Computed values

Formula; Space group; Case; Functional; Remark; Calculated bandgap [eV]
NiAlH6; R-3; -; BEEF-vdW; doubtful: it relaxed to a cell whose proportions differ from the given one's by over 8%; 0.00
CdHg3Zn4Se8; P3m1; on the lattice of CdHg3Zn4S8; B1WC; -; 0.88
Sn3Pb3Si2; P3m1; (0001) in-plane biaxial strain of -0.5%; DFT (PBEsol); -; 0.00
SrAl2Te4; I422; -2.25% (001) biaxial strain, out-of-plane dimension fixed; rVV10; -; 1.19
MgTiIrZn; F-43m; -; MS2; -; 0.00
Ba6HfO8; Fm-3m; at 1 GPa; hybrid DFT (HSE06); -; 3.86
IrN2; P2_1/c; +0.75% uniaxial deformation along [100]; mBJ; -; 0.73
Ga7NAs6; R3m; -; DFT (r2SCAN); -; 0.00